At the HSE06 level, LaYO3 (Ibca) shows a calculated smallest direct gap of 5.23 eV. According to r2SCAN, Cr3Si on an InGaP2 (110) substrate has an interface energy of 1.67 J/m2. According to r2SCAN with HSE06 band edges, FeGe on CdTe(001) (remark: this method failed a lab check: a barrier's change between two contacts on one III–V crystal; this method failed a lab check: a barrier's change between two nitrides or other such compounds on Si or Ge) has a barrier height ΦBn of 0.285 eV and a barrier height ΦBp of 0.958 eV. According to r2SCAN+rVV10, the InP (110) [F-43m]/LaAlO3 (110) [Pm-3m] interface has a W_sep of 0.682 J/m2, a shortest distance across the interface of 1.69 Å and an interface dipole of 0.934 eV. According to r2SCAN+rVV10, Fm-3m TiN(100) on R3m GeTe(11-20) has a shortest distance across the interface of 2.82 Å and an interface dipole of -1.48 eV. At the HSE06 with spin–orbit coupling level, Ge/Si0.78125Ge0.21875 on Si0.3125Ge0.6875(001) shows a conduction band offset of Si0.78125Ge0.21875 with respect to Ge of -0.538 eV, a valence band offset of Ge with respect to Si0.78125Ge0.21875 of 0.584 eV, a calculated energy gap of Ge of 0.699 eV and a calculated energy gap of Si0.78125Ge0.21875 of 0.746 eV. At the r2SCAN+rVV10 with HSE06 band edges level, a film of Zr (0001) [P6_3/mmc] on Ge (100) [Fd-3m] (remark: this method failed a lab check: a barrier's change between two metals on one substrate) shows a barrier height ΦBn of 0.558 eV and a barrier height ΦBp of 0.113 eV. At the r2SCAN+rVV10 with HSE06 band edges level, R-3c Ga2O3(01-12) on Cmcm CsCuO(100) shows a valence band offset of Ga2O3 with respect to CsCuO of -3.14 eV and a conduction band offset of Ga2O3 with respect to CsCuO of -0.690 eV. According to r2SCAN, Ni with Cu in solid solution (600 K) has a grain-boundary segregation free energy ΔG_seg of -0.135 eV, a lowest site segregation energy ΔE_seg of -0.176 eV and a volume increase per atom of solute in solid solution of 0.826 Å³. According to r2SCAN+rVV10 with HSE06 band edges, SnO2 (100) [P4_2/mnm] covered by Si3N4 (11-20) [P6_3/m] has a valence band offset of Si3N4 with respect to SnO2 of 2.64 eV and a conduction band offset of Si3N4 with respect to SnO2 of 5.58 eV. According to r2SCAN, MgIn2GeN4 (I-42m) has a G of 70 GPa and an E-modulus of 181 GPa. At the r2SCAN+rVV10 level, the ErAs (100) [Fm-3m]/CaSe (100) [Fm-3m] interface, fit 2 shows a shortest distance across the interface of 3.09 Å and an interface dipole of 0.462 eV. According to r2SCAN+rVV10, the ZrOS (100) [P2_13]/Sr3Ti2O7 (001) [I4/mmm] interface has a W_sep of 2.08 J/m2, a shortest distance across the interface of 2.02 Å and an interface dipole of 1.46 eV. At the r2SCAN+rVV10 with HSE06 band edges level, InNbO4 (110) [P2/c] covered by La2Zr2O7 (110) [Fd-3m] shows a valence band offset of La2Zr2O7 with respect to InNbO4 of 0.354 eV and a conduction band offset of La2Zr2O7 with respect to InNbO4 of 1.03 eV. According to r2SCAN+rVV10, the Sn (100) [I4_1/amd]/Ta2B (101) [I4/mcm] interface has a W_sep of 3.03 J/m2, a shortest distance across the interface of 2.42 Å and a Φ(Sn) − Φ(Ta2B) of 0.617 eV. According to r2SCAN+rVV10, the MgAg (100) [Pm-3m]/MgSiN2 (100) [Pna2_1] interface has a shortest distance across the interface of 2.08 Å and an interface dipole of -0.00593 eV.